Computed values

* ordered Sc0.5Ga0.5N (R-3m), (10-10) in-plane biaxial strain of -0.5%: GGA-PBE lattice constant a 3.147 Å, lattice constant c 14.88 Å, density 5.596 g/cm³, mean distance to the nearest neighbour 2.176 Å, shortest distance from N to its first shell of neighbours 2.162 Å, longest distance from N to its first shell of neighbours 2.229 Å
* CdZnSSe (P3m1), (0001) in-plane biaxial strain of -1.5%: DFT-LDA lattice constant a 3.895 Å, lattice constant c 6.713 Å, density 5.439 g/cm³, mean distance to the nearest neighbour 2.390 Å, shortest distance from Zn to its first shell of neighbours 2.348 Å, longest distance from Zn to its first shell of neighbours 2.397 Å
* ordered Ga0.5Al0.5N (R3m), (11-20) in-plane biaxial strain of +1%: GGA-PBEsol lattice constant a 3.158 Å, lattice constant c 15.52 Å, density 4.669 g/cm³, mean distance to the nearest neighbour 1.915 Å, shortest distance from N to its first shell of neighbours 1.902 Å, longest distance from N to its first shell of neighbours 1.971 Å
* CaYb (Pmmn), -2.25% uniaxial strain along [100]: GGA-PBEsol lattice constant a 3.708 Å, lattice constant b 5.496 Å, lattice constant c 15.11 Å, density 4.596 g/cm³, mean distance to the nearest neighbour 3.708 Å, shortest distance from Ca to its first shell of neighbours 3.708 Å